Simulation summary

| Compound | Functional | Main component Vzz of the EFG tensor at Ba [×10²¹ V/m²] | Asymmetry parameter of the electric field gradient at Ba | Ba quadrupolar coupling magnitude [MHz] | Highest NQR transition frequency for Ba [MHz] | Main component Vzz of the EFG tensor at Mg [×10²¹ V/m²] | Asymmetry parameter of the electric field gradient at Mg |
|---|---|---|---|---|---|---|---|
| tetragonal barium magnesium disilicate | r2SCAN meta-GGA | 7.31 | 0.82 | 41.7 | 23.1 | 2.10 | 0.00 |